{"formula": "entrance-channel complex of the gas-phase SiH₂IOH + H₂O → SiH₂(OH)₂ + HI protolysis", "case": "singlet", "xc": "ωB97X-D3(BJ)", "r(H–I) for the bond made in the reaction [angstrom]": 2.93, "H-I Mayer bond order (bond formed by the reaction)": 0.04}
{"formula": "gas-phase reactant complex of MoO₂I₂ + HN(CH₃)₂ -> MoO₂(N(CH₃)₂)I + HI (protolysis)", "case": "singlet", "xc": "ωB97X-D3(BJ)", "r(H–I) for the bond made in the reaction [angstrom]": 2.78, "H-I Mayer bond order (bond formed by the reaction)": 0.03}
{"formula": "intermediate local minimum on the potential energy surface of the gas-phase protolysis SiH₂INH₂ + NH₃ → SiH₂(NH₂)₂ + HI", "case": "singlet, whose only reacting bonds are the old H-N and the new Si-N", "xc": "ωB97X-D3(BJ)", "r(H–I) for the bond made in the reaction [angstrom]": 2.26, "H-I Mayer bond order (bond formed by the reaction)": 0.34}